Computed values

With r2SCAN, we obtain for trigonal CaAl4As4S (space group P3m1, no. 156) a volume per atom of 22.9 Å³/atom.